According to r2SCAN+rVV10, K3IBrCl in P21/m, monoclinic has an absolute value of the nuclear quadrupole coupling constant of bromine of 12.9 MHz, a highest Br NQR frequency of 7.14 MHz, an EFG tensor eigenvalue V_zz for Cl of -0.77 ×10²¹ V/m², an EFG asymmetry parameter η at the Cl site of 0.51, an absolute value of the nuclear quadrupole coupling constant of chlorine of 1.53 MHz and a highest Cl NQR frequency of 0.797 MHz. According to r²SCAN, Al2Zn15Mg2 in R-3m, rhombohedral has an average Bader volume of Mg of 7.2 Å^3, an average Bader volume of Zn of 16.7 Å^3 and an average Bader volume of Al of 14.9 Å^3. According to r²SCAN, Y2Pt4In3Ge in P-4m2 has a d_NN(Pt–In) of 2.61 angstrom, a d_NN(Pt–Ge) of 2.70 angstrom and a d_NN(Y–Pt) of 3.11 angstrom. At the r²SCAN level, RuSm3 in Pnma, orthorhombic shows a CIE 1976 lightness of 79, a CIE a* of -1, a CIE b* of -2 and a chroma (C*_ab) of 3. At the r²SCAN level, RuCuRbF6 in C2/c, monoclinic shows an average Bader volume of Rb of 29.6 Å^3, an average Bader volume of Cu of 9.1 Å^3, an average Bader volume of Ru of 12.3 Å^3 and an average Bader volume of F of 14.6 Å^3. At the r²SCAN level, Pt3La in R-3m, rhombohedral shows an ε_2^inter(3 eV) of 15 and an ε_2^inter(5 eV) of 8.3. According to r²SCAN, ScCo2RhB in P4/mmm has an ε_2^inter(0.5 eV) of 27, an ε_2^inter(0.75 eV) of 31, an ε_2^inter(1 eV) of 26, an ε_2^inter(1.25 eV) of 27, an ε_2^inter(1.5 eV) of 30 and an ε_2^inter(2 eV) of 24. At the r²SCAN level, NiLaP in P63/mmc, hexagonal shows an average interband ε₂ between 800 and 2500 nm of 16.